Calculated properties

1. an O vacancy holding one H in amorphous InGaZnO4, Fermi level at the conduction band minimum, against ½O2 and ½H2: DD-PBE0 (remark: a learned potential made the glass; not checked against measurements; some of its traps are shallow in r2SCAN, and may ionise in a larger cell) standard deviation of the defect formation energy across sites (q = -1) 0.46 eV
2. clean Ru(0001), reaction Ru(tmm)(CO)3 → C7H5O3Ru* + H* (by C-H scission; Ru(tmm)(CO)3 = tricarbonyl(trimethylenemethane)ruthenium) at a full inhibitor layer of methanesulfonic acid (bound by MeSO3H → CH3SO3* + ½ H2; 5.7 per nm²), less one molecule per cell,, at a gas pressure of 10 Pa, in a 1.57 nm² simulation cell: transition-state theory on optB88-vdW//r2SCAN+rVV10 (remark: not checked against measurements; assumes that the H is carried off; the inhibitors move aside, over an unknown barrier; with estimated vibrations) base-10 logarithm of the per-site net rate in s⁻¹ at 150 °C, assuming no competing reactions -20.5, base-10 logarithm of the per-site net rate in s⁻¹ at 250 °C, assuming no competing reactions -16.8, base-10 logarithm of the per-site net rate in s⁻¹ at 350 °C, assuming no competing reactions -14.3
3. MoCp(CO)2(NO) adsorbed on Mo(110): r2SCAN+rVV10//rev-vdW-DF2 (remark: the same calculation in rev-vdW-DF2 missed its lab check; some starts fell apart, so it may be short-lived) chemisorption or physisorption energy (negative if bound) -6.77 eV, reaction energy of formation from solid molybdenum and the gases CH4, H2O, NH3 and H2 6.67 eV
4. the gas-phase ion-pair formation e⁻ + TaCl5(CO) → TaCl5⁻ + CO⁺ + e⁻: B2GP-PLYP-D3(BJ)//ωB97X-D3(BJ) (remark: not checked against measurements) thermochemical reaction threshold ΔE(0 K) 12.01 eV
5. restructured a-SiO2 with OH groups after adsorption of 4.1 HF molecules per nm², in-plane supercell area: 1.45 nm2: r2SCAN+rVV10 (remark: a rebuilt layer, which a real surface needn't reach; one patch of a glass that a learned potential made) initial mean Bader charge on lifted surface O with 1 bonds to added H -1.45 e, mean net Bader charge after modification, lifted surface O atoms bonded to 1 added H atoms -1.19 e
6. hydroxylated monoclinic HfO2(-111) surface (2.3 terminal OH/nm², 2.3 bridging OH/nm²), C atom (bonded to 2 H, C and P) of intact adsorbed BuPO3H2, coverage 0.76 × 10¹⁴ cm⁻²: r2SCAN ΔSCF on r2SCAN+rVV10 geometries (remark: not checked against measurements; at best metastable, as a reacted form is lower) core-level C 1s binding-energy shift (relative to C bonded to 2 H, C and P in gaseous BuPO3H2) -0.65 eV, initial-state part of the C 1s shift (relative to C bonded to 2 H, C and P in gaseous BuPO3H2) 0.26 eV, final-state (screening) part of the C 1s shift (relative to C bonded to 2 H, C and P in gaseous BuPO3H2) -0.91 eV
7. hydroxylated α-Al2O3(0001) with 15.3 bridging OH/nm², reaction O-H* + Hf(NEt2)4 → O-Hf(NEt2)3* + HNEt2 (first ligand exchange), 1.37 nm² simulation cell: ωB97M-V//r2SCAN+rVV10 (remark: r2SCAN+rVV10 missed its lab check on barriers; a higher saddle may lie on the way) energy barrier measured from the adsorbed state 0.72 eV, transition state energy with respect to the isolated reactants -0.60 eV, barrier for the back reaction of the adsorbed products 0.06 eV
8. baddeleyite (zirconium(IV) oxide), H_{i}, charge -1, atom: O with 4 Zr at 2.10 to 2.32 Å, 2.2 Å from the defect: HSE06 ΔSCF on r2SCAN geometries (remark: such values missed their lab check) O 1s BE shift referenced to the same crystallographic site in the pristine host -0.53 eV, O 1s core-level shift with respect to the site-averaged pristine bulk value -0.28 eV
9. H-covered Si(001)-2×1, reaction Ga(CH3)3(g) + H* → Ga(CH3)2* + CH4(g) (exchange with a surface group; the two bonds swap partners) at a surface Si atom, 2.36 nm² cell: transition-state theory on r2SCAN+rVV10 (remark: not checked against measurements) log10 k for the surface reaction of the adsorbed reactant (k in s⁻¹, 800 °C) 7.1, log10 k for the surface reaction of the adsorbed reactant (k in s⁻¹, 1000 °C) 7.9
10. β-Si3N4(10-10) with 4.5 NH2 and 4.5 NH per nm², band of the scissor of NH2 bonded to Si (6 modes per cell), 1.3 nm² cell: r2SCAN+rVV10 (remark: such values missed their lab check in r2SCAN+rVV10) lowest harmonic frequency in the band 1581 cm-1, harmonic frequency ω of the band's highest-frequency mode 1605 cm-1
11. an extra Cu atom in borophosphosilicate glass with three B and two P to 14 Si, charge -1, Fermi level at mid-gap, mean over cells' lowest sites: r2SCAN+rVV10 on r2SCAN geometries (remark: not checked against measurements; the glass is a bond-switching model) E_sol (ref. bulk Cu) 3.06 eV, solution energy relative to an isolated Cu atom -1.08 eV
12. polar orthorhombic (Pca21) Hf0.5Zr0.5O2 with W on 12.5% of the cation sites and compensating vacancies on 6.25% of the cation sites, stress-free, one quasi-random Zr14Hf12W4O64 cell: DFT-PBEsol (remark: not checked against measurements; the polar phase is strongly distorted) orientationally averaged ε_∞ 5.36
13. N(CH3)2* on Al/Co-terminated CoAl(110), periodic surface cell of 0.91 square nanometres: rev-vdW-DF2 Φ(θ = 1.1 nm⁻²) 4.28 eV, average Bader charge per adsorbate at a coverage of 1.1 nm⁻² -0.67 e, Φ(θ = 2.2 nm⁻²) 3.79 eV, average Bader charge per adsorbate at a coverage of 2.2 nm⁻² -0.69 e, Φ(θ = 3.3 nm⁻²) 3.53 eV, average Bader charge per adsorbate at a coverage of 3.3 nm⁻² -0.70 e
14. Ni-for-Al substitution at the (101)[010] symmetric tilt grain boundary in the θ phase CuAl2, 1 solute atom per 0.92 nm²: DFT (r2SCAN) (remark: not checked against measurements; a lower structure of the clean boundary exists) ΔW_sep per solute atom (Rice-Wang), solute at the most stable site of either fracture surface, negative for embrittlement 0.70 eV, ΔW_sep (solute at its lowest-energy fracture-surface site) 0.12 J/m2, fracture-surface segregation energy, lowest over the sites of both surfaces, relative to substitutional solute in bulk CuAl2 (negative = attractive) -0.15 eV